Compound; Symmetry; Case; Method; Remark; Result
MoReS₈Sn₂; Pmm2, no. 25; bismuth-on-tin substitution (BiSn) (site 2 of 2), 1 in 4; PET-OMat-S (machine-learned potential); doubtful: it includes the strain energy of another functional's geometry; substitution energy E_sub 0.67 eV
Ge₃Si(11-20) slab; R3m, no. 160; 6.0 Å film, hydrogen-capped; PET-MAD-S 1.6 (machine-learned potential); -; surface energy γ relative to the bulk crystal and gas-phase H₂ 0.379 J m-2
nadorite (ClO₂PbSb); -; (100) face, 11.4 Å film; DFT (PBEsol); -; ionization potential 6.29 eV
GaN₃Sc₂(100) slab; Cmc2₁, no. 36; 16.1 Å film; HSE06 hybrid DFT; -; theoretical Eg 1.86 eV
Al₂GeNi₉(0001) slab; P-3m1, no. 164; 6.1 Å film; r2SCAN meta-GGA; doubtful; work function φ 4.89 eV
InAlAsSb; R3m; (11-20) surface, 8.8 Å film; HSE06 hybrid DFT; -; ionization potential 5.33 eV
Ga₂SeTe; R3m, no. 160; -; PBE+D3(BJ); -; formation enthalpy -0.42 eV/atom
β-TiCl3; P63/mcm; -; DFT-LDA; -; electronic DOS in a window of about ±0.4 eV centered on the Fermi energy 0.519 states/eV per atom